Calculations on D03 GaFe$_{3}$ in Fm-3m with MS1 yield a DOS within ~0.4 eV of E$_{F}$ of 0.864 states/eV per atom, a spin polarization near the Fermi level of -53.88 % and a highest spin magnetic moment among all atomic sites of 2.517 Bohr magnetons. As measured, it has an ordered moment of 2.18 μB (for Fe, 298 K, site D).
Calculations on the (110) ordered Sr$_{0.5}$Ca$_{1.5}$Zn surface in P4mm (t$_{film}$ = 5.3 Å) with optPBE-vdW (remark: doubtful) yield a DOS within ~0.2 eV of E$_{F}$ of 1.167 states/eV per atom.
Calculations on the (11-20) Ga$_{3}$AuSc$_{2}$ surface in P3m1 (t$_{film}$ = 6.5 Å) with HSE06 yield a work function φ of 4.2 eV.
Calculations on NiCo$_{3}$BaO$_{8}$ in R-3m with HSE06 (remark: doubtful) yield a calculated width of the largest electronic gap close to E$_{F}$ of 0.894 eV.